Bi2Ge2O7 in C2/m was studied in MACE-MPA-0 (machine-learned potential), where its volume equals 15.5 Å³ per atom.
Within PET-MAD-S 1.6 (machine-learned potential), CuPAs2 in I-42d is found to have a volume of 19.9 Å³ per atom.